According to DFT-PBEsol, the band of the C-O stretch of CO bonded to Ru (mixed with the C-O stretch of CO bonded to W; one mode per cell) at the reacting site before the step W(CO)5* → W(CO)4* + CO* (earlier: W(CO)6 dissociates at its bond to CO) on clean Ru(0001) (1.0 nm² supercell) (remark: not checked against measurements) has an IR band intensity per simulation cell (electric field along the surface normal) of 11 km/mol. According to r2SCAN+rVV10 on r2SCAN geometries, the recoil ejection of CuCl from the surface of Cl/Cu(100) at a coverage of 7.9 atoms/nm² (CuCl kicked as a unit along the outward surface normal, shared ligands included, bound by 8 Cu-Cu, 1 Cu-Cl and 3 Cl-Cu bonds, Cu 1.66 Å below the topmost atom, 1.01 nm² supercell, T = 0 K) (remark: the same calculation in r2SCAN missed its lab check on differences between elements' cohesive energies) has an energy to remove a neutral CuCl fragment to infinity without any relaxation of 5.05 eV.